formula & symmetry & functional & result \\
\hline
TaTiMn & Imma & DFT-PBEsol & density of states within about 0.2 eV of the Fermi energy 0.734 states/eV per atom \\
C3H5AuFN & P2_1/m & DD-RSH-CAM & calculated E$_{g}$^dir 7.120 eV \\